Compound  Space group  System  Method  Remark  Result
cubic MgZrCo4  F-43m, #216  neutral missing Co atom (v_Co), 24-atom simulation cell  PBEsol  -  density of states within about 0.4 eV of the Fermi energy 1.151 states/eV per atom; spin polarisation near the Fermi level -41.49 %; largest atomic spin magnetic moment 0.996 Bohr magnetons
monoclinic Pt4CuSn  C2/m, #12  (1 0 0) slab, film thickness 6.6 Å  MACE-MPA-0 (machine-learned potential)  -  surface energy γ 1.21 J/m2
trigonal Ge3Si7C2  P3m1, #156  neutral missing Ge atom (v_Ge) (next to 4 Si), 48-atom simulation cell  SCAN  -  density of states within about 0.4 eV of the Fermi energy 0.153 states/eV per atom
K2MoCl4Br2  C2/m  -  PBEsol  -  formation energy -1.38 eV/atom
tetragonal Sc5Au4In  P4/mmm, #123  -  r2SCAN  -  theoretical E_gap 0.00 eV
RbCuH2  Fd-3m  -  PBEsol  -  static εr 10.8
Mg3YNi8  R3m  Cd substituting for Mg (next to 4 Mg and 12 Ni), 1 in 12  PET-MAD-S 1.6 (machine-learned potential)  -  substitution energy E_sub 0.48 eV
hexagonal Co  P6/mmm, #191  (0001) slab, film thickness 5.6 Å  HSE06  doubtful: the cells may be in different spin or electronic states, so their differences needn't come from the stated change  total magnetic moment per atom 1.92 μB/atom